amorphous oxide with a metal composition of In:Ga:Zn = 1:3:2, Zn atom (bonded to 4 O; 2.42 Å from the defect) at interstitial H (charge +1; as a hydroxyl; nearest metals Ga at 2.3 Å, Zn at 2.4 Å, Zn at 2.5 Å, Zn at 2.7 Å and Ga at 2.9 Å) by LAK on r2SCAN geometries (remark: such values missed their lab check; a learned potential made the glass; includes a lasting rearrangement of the glass) -> ⁶⁷Zn quadrupolar coupling constant C_Q 15.7 MHz
amorphous gallium-zinc oxide (1:1 Ga:Zn), Zn atom (with a share of the trapped electrons; neighbours O at 1.92, 2.06 and 2.10 Å; nearest metal Zn at 2.40 Å; 2.42 Å from the defect) at an O vacancy holding one H (charge -1; as H on metal; the missing O was bonded to 2 Ga and 2 Zn; nearest metals Ga at 1.7 Å, Zn at 2.1 Å, Ga at 2.3 Å, Zn at 2.4 Å and Zn at 2.8 Å) by r²SCAN (remark: such values missed their lab check; a learned potential made the glass; it may ionize in a larger cell; metals trap two of the electrons) -> ⁶⁷Zn quadrupolar coupling constant C_Q -20.8 MHz, EFG tensor asymmetry 0.31
amorphous Ga-Zn oxide (Ga:Zn = 1:2), Zn atom (bonded to 4 O; 3.00 Å from the defect) at an O vacancy holding two H (charge 0; as two H on metals; the missing O was bonded to 2 Ga and 1 Zn; nearest metals Zn at 1.7 Å, Ga at 2.3 Å, Ga at 2.3 Å, Zn at 3.4 Å and Ga at 3.4 Å) by HSE06 on r2SCAN geometries (remark: such values missed their lab check; a learned potential made the glass) -> ⁶⁷Zn quadrupolar coupling constant C_Q 17.0 MHz
amorphous indium-zinc oxide (1:2 In:Zn), Zn atom (bonded to 4 O at 1.96 to 2.05 Å), pristine structure from quench run 5 by LAK on r2SCAN geometries (remark: such values missed their lab check; a learned potential made the glass) -> ⁶⁷Zn quadrupolar coupling constant C_Q -17.4 MHz
amorphous gallium-zinc oxide (2:1 Ga:Zn), Zn atom (with a share of the trapped electrons; neighbours O at 1.99, 2.03 and 2.10 Å; nearest metal Ga at 2.46 Å; 1.85 Å from the defect) at an O vacancy with one H 2.2 Å away (charge -1; as H on metal; the missing O was bonded to 2 Ga and 1 Zn; the metals nearest to the vacant site are Ga at 1.2 Å, Zn at 1.9 Å, Ga at 2.4 Å, Ga at 2.7 Å and Zn at 3.1 Å) by HSE06 on r2SCAN geometries (remark: such values missed their lab check; a learned potential made the glass; metals trap two of the electrons) -> ⁶⁷Zn quadrupolar coupling constant C_Q 20.0 MHz, EFG tensor asymmetry 0.22
amorphous indium-zinc oxide (2:1 In:Zn), Zn atom (bonded to 4 O at 1.93 to 2.08 Å), pristine structure from quench run 6 by r2SCAN with semicore states (remark: such values missed their lab check; a learned potential made the glass) -> ⁶⁷Zn quadrupolar coupling constant C_Q -23.9 MHz
amorphous indium-zinc oxide (1:3 In:Zn), Zn atom (bonded to 4 O and 1 H; to 4 O without the defect; 1.97 Å from the defect) at an O vacancy holding one H (charge +1; as H on metal; the missing O was bonded to 4 Zn; nearest metals Zn at 1.9 Å, Zn at 2.0 Å, Zn at 2.0 Å, Zn at 3.0 Å and Zn at 3.5 Å) by HSE06 on r2SCAN geometries (remark: such values missed their lab check; a learned potential made the glass) -> ⁶⁷Zn quadrupolar coupling constant C_Q 10.8 MHz
amorphous indium-zinc oxide (1:5 In:Zn), Zn atom (bonded to 4 O; 3.82 Å from the defect) at an O vacancy holding two H (charge +2; as one H on metal and a hydroxyl; the missing O was bonded to 4 Zn; nearest metals Zn at 1.9 Å, Zn at 2.0 Å, Zn at 2.2 Å, Zn at 2.4 Å and Zn at 2.7 Å) by r²SCAN (remark: such values missed their lab check; a learned potential made the glass) -> ⁶⁷Zn quadrupolar coupling constant C_Q 37.3 MHz, EFG tensor asymmetry 0.28
amorphous oxide with a metal composition of In:Ga:Zn = 2:3:1, Zn atom (bonded to 5 O; to 4 O without the defect; 2.40 Å from the defect) at interstitial H (charge -1; as a hydroxyl; nearest metals Zn at 2.4 Å, In at 2.5 Å, In at 2.5 Å, Ga at 2.7 Å and Ga at 2.7 Å) by HSE06 on r2SCAN geometries (remark: such values missed their lab check; a learned potential made the glass; metals trap two of the electrons, and in HSE06 such forms are almost never as stable as charge +1) -> ⁶⁷Zn quadrupolar coupling constant C_Q 16.1 MHz
amorphous oxide with a metal composition of In:Ga:Zn = 4:2:3, Zn atom (bonded to 4 O; 3.52 Å from the defect) at an O vacancy with one H 2.2 Å away (charge -1; as H on metal; the missing O was bonded to 2 In and 2 Ga; the metals nearest to the vacant site are In at 1.5 Å, Zn at 1.7 Å, In at 2.3 Å, Ga at 2.8 Å and Ga at 3.7 Å) by r²SCAN (remark: such values missed their lab check; a learned potential made the glass; metals trap two of the electrons, and in HSE06 such forms are almost never as stable as charge +1) -> ⁶⁷Zn quadrupolar coupling constant C_Q -21.7 MHz, EFG tensor asymmetry 0.80
amorphous oxide with a metal composition of In:Ga:Zn = 2:1:3, Zn atom (bonded to 5 O at 1.94 to 2.22 Å), pristine structure from quench run 5 by r2SCAN with semicore states (remark: such values missed their lab check; a learned potential made the glass) -> ⁶⁷Zn quadrupolar coupling constant C_Q -23.9 MHz
amorphous gallium-zinc oxide (1:5 Ga:Zn), Zn atom (bonded to 4 O; 2.56 Å from the defect) at interstitial H (charge -1; as a hydroxyl; nearest metals Zn at 2.4 Å, Zn at 2.6 Å, Zn at 2.7 Å, Zn at 2.7 Å and Zn at 2.7 Å) by HSE06 on r2SCAN geometries (remark: such values missed their lab check; a learned potential made the glass; metals trap two of the electrons, and in HSE06 such forms are almost never as stable as charge +1; includes a lasting rearrangement of the glass) -> ⁶⁷Zn quadrupolar coupling constant C_Q 22.6 MHz